Computed values

A neutral Ag vacancy in CaLaAgSe3 in P21/m (24-atom cell, from the pure elements) was studied in HSE06 (remark: doubtful: it includes the strain energy of another functional's geometry), where its formation energy equals 1.2 eV.
A neutral missing Ta atom (v(Ta)) in a sheet of Ta₃CSe₃ (vs. pure elements, 28 atoms/cell) was studied in HSE06 (remark: doubtful: it includes the strain energy of another functional's geometry), where its formation energy equals 4.1 eV.
A neutral Pd-on-Ga antisite (4-fold site) in Sr2Pd4Ga3Al in P-4m2 (40-atom cell, from the pure elements) was studied in MS-B86bl (remark: doubtful: it includes the strain energy of another functional's geometry), where its formation energy equals 0.5 eV.
A neutral missing Co atom (v(Co)) in TiCo₂B₄ in Immm, No. 71 (vs. pure elements, 35 atoms/cell) was studied in r2SCAN, where its formation energy equals 2.3 eV.